First-principles data

* In5Al3As6Sb2 (P1): DFT-HSE06 calculated widest gap near the Fermi level 0.944 eV, calculated gap between filled and empty levels 0.944 eV
* Zn2SnSe4 (P-42m, No. 111), neutral vacancy on the Zn sublattice, pure-element reservoirs, 28-atom supercell: DFT-r2SCAN formation energy 3.17 eV
* ordered Mg0.5Hg0.5S (Pna21, No. 33), (1 0 0) slab, 7.1-Å-thick slab: DFT-HSE06 electron affinity 3.87 eV
* cubic perovskite BaNbO3 (Pm-3m, No. 221): r2SCAN+SOC density of states within about 0.4 eV of the Fermi level 0.252 states/eV per atom
* Ir3RhAl6 (P3m1, No. 156), neutral vacancy on the Al sublattice (site 3 of 6), 30-site supercell: DFT (LDA) density of states within about 0.4 eV of the Fermi level 0.425 states/eV per atom
* cinnabar (mercury sulfide) (P3221, No. 154), Ge on the S site, on 1 of 12 sublattice sites: DFT (LDA) substitution energy 1.65 eV
* LaAgOSe (P4/nmm): DFT (LDA) calculated band gap 1.05 eV
* Sc10In3Te3 (P-62m), neutral Sc-on-In antisite, 32-atom cell, from the pure elements: r2SCAN+rVV10 formation energy 2.44 eV
* ordered Ba0.8Sr0.2Te (R-3m, No. 166), As on the Te site (site 2 of 3), on 1 of 20 sublattice sites: DFT-HSE06 (remark: doubtful: the run may have ended in a false, metastable or unconverged electronic or spin state) calculated widest gap near the Fermi level 1.605 eV, calculated gap between filled and empty levels 0.000 eV, largest spin moment on one atom 0.696 μB
* ordered Ta0.6Nb0.4N (P-6m2, No. 187): DFT-HSE06 density of states within about 0.4 eV of the Fermi level 0.033 states/eV per atom
* Nb2Pd4InGa (Pmmm, No. 47), Zn on the Pd site, on 1 of 16 sublattice sites: DFT-PBEsol substitution energy 0.90 eV
* HfGa7 (Fm-3m, No. 225), Si on the Ga site (next to 12 Ga), on 1 of 28 sublattice sites: DFT-r2SCAN density of states within about 0.4 eV of the Fermi level 0.452 states/eV per atom
* WPt6Au (P4/mmm, No. 123): MS-B86bl density of states within about 0.4 eV of the Fermi level 0.725 states/eV per atom
* Sc3ZnN (R-3c), (10-10) surface, 7.1 Å film: r2SCAN+D3(BJ) calculated band gap 0.00 eV
* LiNbO2 (lithium niobite) (P63/mmc, No. 194), Cd on the Nb site, on 1 of 8 sublattice sites: DFT-HSE06 calculated gap between filled and empty levels 0.203 eV, largest spin moment on one atom 0.432 μB
* FrTlCl3 (Fm-3m, No. 225), (1 1 0) slab, 15.6-Å-thick slab: HISS calculated band gap 2.56 eV